Simulation summary

compound  space group  case  method  result
LiMnAs  P4/nmm  +2% uniaxial strain along [110]  PBE  net spin moment 0.55 μB per atom
half-Heusler TiCoSb  F-43m  +1.2% uniaxial strain along [110]  r2SCAN  ρ 7.531 g/cm^3; mean NN distance 2.525 Å; shortest bond length from Ti to its first coordination sphere 2.521 Å; longest Ti–neighbour distance in the first coordination sphere 2.557 Å; mean transverse strain ε$_{trans}$ -0.323 %
Be$_{3}$InPAs$_{2}$  P$\bar{6}$m2  -  PBE  average volume per atom 17.3 Å3/atom
Te-I  -  -  LDA  lowest ω$_{opt}$(Γ) (< 0 if imaginary) 79.66 1/cm